DFT results

Q: What does r2SCAN give for MgHfNbC (space group P2/m) (1 + 1 superlattice)?
A: The volumetric mass density is 7.530 g/cc, the nearest-neighbor distance averaged over all atoms is 2.434 Å, the lattice parameter a is 5.474 Å, the cell length b is 3.230 Å, the length of lattice vector c is 7.988 Å and the cell angle beta (conventional cell) is 106.1 °.

Task: estimate the PET-MAD-S 1.6 (machine-learned potential) result for SrAlBi2 (space group P4/mmm).
Answer: volume 29.4 Å³ per atom